Calculated properties

* C14H20Cl2N4O4 [P-1]: r2SCAN+rVV10 C24 10.2 GPa, C25 1.0 GPa, C26 0.3 GPa, C34 -0.9 GPa, C35 1.0 GPa, C36 1.8 GPa
* LiAlAs₂O₇ [C2]: r2SCAN meta-GGA C11 191 GPa, C12 66.3 GPa, C13 92.3 GPa, C22 191 GPa, C23 76.8 GPa, C33 251 GPa
* InMoO₄ [C2/c]: r2SCAN+U C44 46.0 GPa, C55 99.1 GPa, C66 48.4 GPa, C15 -20.5 GPa, C25 -15.6 GPa, C35 -5.9 GPa
* Sr4LaFe4CrO15 [Cm]: r2SCAN+U C44 85.0 GPa, C55 91.0 GPa, C66 95.0 GPa, C15 21.5 GPa, C25 -6.7 GPa, C35 -0.9 GPa